Computed values

Q: What does r2SCAN meta-GGA give for Ta2MoPd (space group P4/mmm)?
A: The absorption cross section per unit volume of a small sphere in water from 400 to 700 nm is 9.7 μm²/μm³ and the absorption cross section per unit volume of a small sphere in water from 700 to 1350 nm is 5.3 μm²/μm³.

Q: What does r2SCAN meta-GGA give for Sc2Al (space group P6_3/mmc, hexagonal)?
A: The ħω_p is 2.88 eV, the root-mean-square Fermi velocity is 2.70 ×10⁵ m/s, the resistivity–mean free path product (ρλ) is 17.4 ×10⁻¹⁶ Ω m², the smallest intraband plasma frequency is 2.63 eV, the Drude plasma energy (maximum over directions) is 3.33 eV and the product of bulk resistivity and mean free path (ρ0λ) along the optimal axis is 13.5 ×10⁻¹⁶ Ω m².

Task: estimate the r2SCAN meta-GGA result for BaCrNiAs2 (space group I-4m2, tetragonal).
Answer: formation energy per atom -0.78 eV per atom

Q: What does r2SCAN meta-GGA give for YZrIr2Ga4 (space group Amm2, orthorhombic)?
A: The real part ε1 of the complex permittivity for 633 nm light is 0.54 and the ε″(633 nm) is 18.

Task: estimate the r2SCAN meta-GGA result for Sm3Si2O8Cl (space group Pnma).
Answer: density of states effective mass for electrons 1.3 m_e, effective density of states in the conduction band at 300 K 3.6e+19 cm⁻³, energy separation to the next conduction band 0.00 eV, hole effective mass mp* 3.0 m_e, DOS effective mass m*_DOS (holes) 5.8 m_e and effective density of states in the valence band at 300 K 3.5e+20 cm⁻³

Q: What does r²SCAN+U+rVV10 give for Cs3TlMn2Br9 (space group P-3m1, trigonal)?
A: The formation energy per atom is -1.49 eV per atom.

Task: estimate the HSE06 hybrid DFT result for La2Cu2SnGe (space group P-6m2).
Answer: calculated VBM–CBM gap 0.00 eV

Task: estimate the r2SCAN meta-GGA result for SrPdInGa (space group R3m, rhombohedral).
Answer: occupation n_4d per Pd atom 9.4, mean energy of the filled palladium 4d states measured from the Fermi level -3.18 eV, occupation n_5s per In atom 1.3, mean energy of the filled indium 5s states measured from the Fermi level -5.30 eV, occupation n_5p per In atom 2.3 and mean energy of the filled indium 5p states measured from the Fermi level -2.32 eV